compound; system; method; remark; result
hexagonal La2O3; Sr–Y complex (SrLa–YLa), 0 charge state, S = 1/2, symmetry close to C1; HSE06 hybrid DFT; a lower, rearranged state exists; "net spin on all the La atoms 0.00 electrons; net spin on all the O atoms 1.02 electrons; net spin on all the Sr atoms -0.01 electrons; net spin on all the Y atoms -0.01 electrons"
zircon (O4SiZr); La–N complex (LaZr–NO), q = 0, S = 1, approx. Cs point group; PBEsol on HSE06 geometries; the ground state is unsure; "net spin on all the La atoms 0.03 electrons; net spin on all the N atoms 1.51 electrons; net spin on all the O atoms 0.48 electrons; net spin on all the Si atoms 0.00 electrons; net spin on all the Zr atoms -0.02 electrons"